Task: estimate the rev-vdW-DF2//r2SCAN+rVV10 result for the reaction Ga-O-H* + GaMe3 → Ga-O-GaMe2* + CH4 (next cycle's ligand exchange; following O-H* + GaMe3 → O-GaMe2* + CH4 and then O-GaMe2* + H2O → O-GaMe(OH)* + CH4 and then O-GaMe(OH)* + H2O → O-Ga(OH)2* + CH4; the grafted Ga is bonded to one O and one OH of the surface) on α-cristobalite SiO2(101) with 4.9 single silanols per nm² (1.63 nm² cell) (remark: not checked against measurements; the starting surface has a lower form).
Answer: reactant E<sub>ad</sub> (negative for exothermic adsorption) -0.81 eV, net energy change from isolated reactants to isolated products -1.25 eV, E<sub>rxn</sub> at the preferred site among those considered (non-interacting reactants to non-interacting products) -1.37 eV, ΔE<sub>rxn</sub> from separated reactants to products still adsorbed on the surface -1.35 eV and ΔE<sub>des</sub> (gaseous product) 0.10 eV